Calculated properties

ordered Hf₀.₅Zr₀.₅Au₄ (P4/m, #83) / r2SCAN+rVV10 / theoretical E_g: 0.0 eV
HfTa2Nb2 (C2/m) / DFT-PBEsol / lowest zone-center optical phonon frequency (negative if imaginary): 59.17 cm^-1
Ta₂NbV₂ (Amm2, #38) / PET-MAD-S 1.6 (machine-learned potential) / transverse sound velocity v_t of the polycrystalline aggregate: 1.797 km s⁻¹ / Debye temperature (elastic): 237.9 K
VGe₂ (I4/mmm, #139) / PET-OMat-S (machine-learned potential) (remark: without LO-TO splitting) / highest phonon wavenumber at q = 0 (without LO–TO splitting): 223 cm^-1
LiMgSeCl (R3m, #160) / DFT-r2SCAN / a-axis length: 4.127 Å / c: 19.59 Å / mass density: 2.511 g/cm3 / average nearest-neighbor distance: 2.480 Å
Ga₂AlNP₂ (Imm2, #44) / PET-OMat-S (machine-learned potential) / Debye temperature (elastic): 503.7 K
BaMg₂O₃ (Immm, #71), under 8 GPa / PET-OMAD-S (machine-learned potential) / V/N: 12 Å3/atom
Cd₃AsBr₃ (Pm, #6) / DFT-PBEsol / lowest zone-center optical phonon frequency (negative if imaginary): 24.47 cm^-1